Calculations on Co6Al5Si (Cmmm) with r2SCAN yield a shortest Co–Si bond length of 2.39 Å and a shortest Co–Al bond length of 2.42 Å. Calculations on CrCoZn2 (#99) with r2SCAN yield a shortest Co–Zn bond length of 2.49 Å, a shortest Cr–Co bond length of 2.49 Å and a nearest-neighbour Zn–Zn distance of 2.66 Å. With r²SCAN+rVV10, we obtain for ordered In0.75Ga0.25Sb (#121) a shortest Ga–Sb bond length of 2.66 Å and a shortest In–Sb bond length of 2.81 Å. Calculations on MgAu3 (#139) with r2SCAN yield a shortest Mg–Au bond length of 2.87 Å and a nearest-neighbour Au–Au distance of 2.88 Å. Calculations on La4RuCu3 (#123) with r2SCAN yield a shortest La–Ru bond length of 3.08 Å and a shortest La–Cu bond length of 3.10 Å. With r2SCAN, we obtain for Hf2ZrRhAu2Al3 (#38) a shortest Rh–Al bond length of 2.59 Å, a shortest Au–Al bond length of 2.60 Å, a shortest Hf–Rh bond length of 2.74 Å and a shortest Zr–Rh bond length of 2.79 Å. With r²SCAN+rVV10, we obtain for C13H14N2O2S (#4) a shortest C–H bond length of 1.08 Å, a nearest-neighbour C–C distance of 1.33 Å, a shortest C–N bond length of 1.33 Å, a nearest-neighbour N–N distance of 1.36 Å and a shortest O–S bond length of 1.45 Å. Calculations on Cu2(HF)2(HF2)F2 (#15) with r2SCAN yield a shortest H–F bond length of 1.05 Å and a shortest Cu–F bond length of 1.99 Å. With r2SCAN, we obtain for SrCa2MgAg4 (#166) a shortest Mg–Ag bond length of 2.79 Å, a shortest Ca–Ag bond length of 3.01 Å and a shortest Sr–Ag bond length of 3.31 Å. Calculations on Na3BiCl6 (C2) with r²SCAN+rVV10 yield a shortest Bi–Cl bond length of 2.70 Å and a shortest Na–Cl bond length of 2.75 Å. Calculations on TlCu(CO3)(OH) (#176) with r²SCAN+rVV10 yield a shortest H–O bond length of 0.96 Å, a shortest C–O bond length of 1.27 Å, a shortest Cu–O bond length of 1.92 Å and a shortest Tl–O bond length of 2.56 Å. With r²SCAN+rVV10, we obtain for K2LiAgCl4 (Imma) a shortest Li–Cl bond length of 2.69 Å, a shortest Ag–Cl bond length of 2.78 Å and a shortest K–Cl bond length of 3.00 Å. With r2SCAN, we obtain for Mg2ZnSn (#225) a shortest Mg–Sn bond length of 3.00 Å and a shortest Mg–Zn bond length of 3.00 Å. With r2SCAN, we obtain for WFePt2 (#47) a nearest-neighbour Pt–Pt distance of 2.69 Å and a shortest W–Fe bond length of 2.70 Å. Calculations on C10H18MgN12O6 (#2) with r²SCAN+rVV10 yield a shortest O–H bond length of 0.98 Å, a shortest C–H bond length of 1.08 Å, a nearest-neighbour N–N distance of 1.32 Å, a shortest C–N bond length of 1.33 Å and a shortest Mg–O bond length of 2.03 Å. Calculations on NaNi(NO3)2 (#148) with r²SCAN+U yield a shortest N–O bond length of 1.28 Å, a shortest Ni–O bond length of 2.07 Å and a shortest Na–O bond length of 2.37 Å.